Calculated properties

RPBE run on interstitial O at the asymmetric 35.4° grain boundary (1 -4 1)/(-11 -4 5) (Σ27) in fcc Rh, site ranked 1 of 146 from the most stable by a learned potential, 1.09 solute atoms per nm² (remark: not checked against measurements) finished: solute energy relative to that at its most favourable site in bulk Rh (negative values indicate a segregation tendency) = -1.94 eV